r2SCAN with independent particles and HSE06's gap, at 589 nm predicts that Na3Li2Ge2S5 (P-1) (gap: HSE06, wavelength: 589, thickness: 500) has a n at 589 nm (for ħω < direct Eg) of 2.28 and an optical birefringence at λ = 589 nm (provided ħω is below the direct bandgap) of 0.109.
r2SCAN meta-GGA predicts that Zn2TaN3 (Cmc2_1) has a maximum eigenvalue of the hole effective-mass tensor of 3.78 m0, a VB1–VB2 splitting at the VBM of 0.63 eV, a smallest splitting between the lowest and next conduction bands near the conduction band minimum of 0.84 eV and a minimum energy spacing between the highest and second-highest valence bands near the band edge of 0.17 eV.
r2SCAN meta-GGA predicts that TiNbS4 (P2/m) has a net spin moment of 0.00 μ_B/atom.
r2SCAN+rVV10 gives VO(OH)2 (Amm2) a largest site-resolved magnetic moment of 0.69 μB, a spontaneous magnetization of 0.00 T and a FM stabilisation energy against the most favourable competing order of -13 meV per magnetic atom.
HSE06 hybrid DFT predicts that FeTiTe (F-43m) has a calculated minimum vertical gap between the valence and conduction bands of 2.63 eV.
r2SCAN+rVV10 predicts that chalcopyrite silver indium telluride has a maximum eigenvalue of the hole effective-mass tensor of 0.52 m0, a VB1–VB2 splitting at the VBM of 0.09 eV, a smallest splitting between the lowest and next conduction bands near the conduction band minimum of 1.49 eV, a minimum energy spacing between the highest and second-highest valence bands near the band edge of 0.03 eV, a magnitude of the exchange splitting of the conduction band edge of 0.00 eV and an energy separation between the VBM and the opposite-spin valence band edge of 0.00 eV.
DFT-LDA gives Li3BN2 (C2/m) a density of 1.90 g/cm³. Measurements on Li3BN2 (α, tetragonal, P42212) find a density of 1.747 g/cm³ (calculated from X-ray cell).
r2SCAN meta-GGA gives LiPt2In4 (P4/mmm) a resistivity ρ at 300 K of 7.2 uOhm cm.